Simulation summary

single N-for-O substitution in a low-density model of amorphous InGaZnO4 at 5.53 g/cm³, where the host O had bonds of 1.86 Å to Ga, 1.96 Å to Zn and 2.11 Å to In; r2SCAN meta-GGA (remark: a learned potential made the glass; not checked against measurements, and a related check on crystals missed; the RPA puts such levels lower in energy; one site in one model); (1+/1-) CTL below the CBM: 0.70 eV
α-quartz SiO2 in P3_221, B_Si-H_i pair, spin-polarized, total moment 1 μB at charge state +1 and 0 μB at charge state 0; HISS (remark: such values missed their lab check); relaxation energy in charge state 0, from the equilibrium geometry of charge state +1: 2.20 eV
Si3Ge (P-4m2) with In on 2.08% of the Si sites (7.5×10²⁰ cm⁻³), ordered alloy, periodic array of neutral dopants, site beside 2 Si and 2 Ge, at the undoped r2SCAN lattice, site symmetry mm2, no spin-orbit coupling; TASK on r2SCAN geometries (remark: not checked against measurements; another form is close in energy, and other methods may prefer it); band velocity renormalization v/v_undoped at the Fermi surface (corrected for Brillouin-zone folding): 0.95; retained spectral weight (unfolded band, Fermi surface): 76 %; In character of the band at the Fermi surface: 7.9 %; projected weight of the undoped band on the atom to be replaced, at the Fermi surface: 1.4 %
clean Cu(111), reaction RuO4 → RuO3* + O* at a full inhibitor layer of HCOOH (bound by HCOOH → CHO2* + ½ H2; 6.7 per nm²), 1.48 nm² slab cell, gas phase at 10 Pa; transition-state theory on r2SCAN+rVV10 (remark: not checked against measurements; a surface atom is drawn up, over an unknown barrier; an unconfirmed saddle; the inhibitors move aside, over an unknown barrier; with estimated vibrations); log10 of the attempt frequency for reaction from the adsorbed state in s⁻¹ at 250 °C: 13.2; log k (base 10, k in s⁻¹) for the surface reaction from the adsorbed state at 250 °C: 0.3
SiC in P63mc, stacking fault (3,3) on (0001), 4H polytype, Zhdanov numbers counted towards the Si face; PBEsol on r2SCAN geometries (remark: not checked against measurements); planar fault energy: 5.1 mJ/m²
V_C near the 4H-SiC/SiO2 interface, SiO2 on both polar faces, 3.8 Å deep in 4H-SiC from interface 1, SiO2 on the (0001) Si face, 4-fold Si-coordinated site; HSE06 hybrid DFT (remark: one site in one model); spin-only total magnetic moment of the supercell, charge state +2: 0.00 Bohr magnetons; shortest Si–Si internuclear distance across the vacancy with defect charge q = +2: 3.27 angstrom
clean Ru(0001), tetrakis(dimethylamido)titanium adsorbed on a full inhibitor layer of bis(dimethylamino)dimethylsilane (bound by SiMe2(NMe2)2 → SiC6H17N2* + ½ H2; 1.9 per nm²), 1.57 nm² slab cell, gas phase at 10 Pa; transition-state theory on optB88-vdW//r2SCAN+rVV10 (remark: not checked against measurements; with estimated vibrations); log10 θeq of the intact molecule at 250 °C, neglecting reactions: -7.7
aqueous [Sn(C2H8NO)(OH)(H2O)3]²⁺, roughly square pyramidal, singlet, ligand bound by 1 alcohol OH, protonated at amine N and coordinated alcohol O; ligand, in any protonation state: ethanolamine; ωB97M-V/SMD//B3LYP-D4 with no outer waters; HOMO energy level (E_HOMO): -9.728 eV; LUMO eigenvalue (state may have diffuse character): 0.581 eV; Gibbs energy of solvation in a continuum solvent: -808.3 kJ/mol; dipole moment (origin at the center of mass): 7.15 D
SiMe3(OEt) adsorbed on Si(100)-(2×1), with one H on each dimer atom, molecularly adsorbed at 0.85 per nm²; r2SCAN+rVV10 (remark: not checked against measurements); adsorbate binding energy Eb (more negative = stronger binding): -0.39 eV
amorphous Ga2O3, Ga atom (bonded to 4 O; 3.74 Å from the defect) at an O vacancy (charge 0; the missing O was bonded to 3 Ga; nearest metals Ga at 1.3 Å, Ga at 1.7 Å, Ga at 2.4 Å, Ga at 3.3 Å and Ga at 3.7 Å); LAK on r2SCAN geometries (remark: such values missed their lab check; a learned potential made the glass; the sign means little, as η is near 1); NQCC C_Q for Ga-71: -21.1 MHz
vitreous Ta2O5, reaction Ta-O + NH3 → Ta-NH2 + H-O of one molecule with one Ta-O bond, at a typical 2.07 Å bond making Ta–O–Ta angles of 106° and 106°, target Ta bonded to 6 O, leaving O to 3 Ta; r2SCAN+rVV10 (remark: a learned potential made the glass; the attacked bond doesn't fully break); calculated Γ–Γ gap of the periodic cell in the product configuration: 3.69 eV
O interstitial in amorphous In-Ga-Zn-O (In:Ga:Zn = 1:2:1), at a site where it rests at charge 0 as a peroxide ion, with O bonded to In at 2.11 Å, Zn at 2.11 Å, and O bonded to Ga at 1.85 Å, In at 2.32 Å; HISS (remark: a learned potential made the glass; not checked against measurements, and a related check on crystals missed; a single hole may be bound too weakly; one site in one model); effective correlation energy U: -0.65 eV